Calculated properties

Crystal & System & Functional & Remark & ¹⁷O quadrupolar coupling constant C_Q [MHz] \\
\hline
amorphous In-Ga-O with In:Ga = 1:5 & O atom (bonded to 1 In and 2 Ga at 1.89 to 2.18 Å), quenched structure 4, no defects & r2SCAN with semicore states & such values missed their lab check; a learned potential made the glass & 5.09 \\